| crystal | space group | method | result |
|---|---|---|---|
| Cu2Ti3SbP6O24 | R3, rhombohedral | r2SCAN+U shifted to the HSE06 gap | refractive index at 589 nm (across c) 1.86; refractive index at 589 nm (along c) 2.42 |
| CoHoCsSe3 | Cmcm, orthorhombic | r2SCAN+rVV10 shifted to the HSE06 gap | refractive index at 589 nm (along a) 2.65; refractive index at 589 nm (along b) 2.26; refractive index at 589 nm (along c) 2.74 |